Crystal & Case & Functional & Remark & Hf 4f7/2 CLS relative to the substrate component [eV] & Hf 4f7/2 core-level shift from the substrate line (final-state part only) [eV] \\
\hline
fluorinated monoclinic HfO$_{2}$(-111) surface (18.3 F/nm²) & surface Hf atom (bonded to 4 F and 4 O; 2.2 Å below the adsorbate-free surface's top heavy atom) beside intact adsorbed Mo(CO)6, adsorbed at a surface density of 0.76 × 10¹⁴ per cm² & r2SCAN ΔSCF on r2SCAN+rVV10 geometries & its lab check passed, but had no case like this; the surface is metastable, as it has a lower form; a bond of the surface opens; less sure, as electrons probably drifted into a level that the hole pulls down; less sure for a transition metal in a compound & 0.98 & 0.33 \\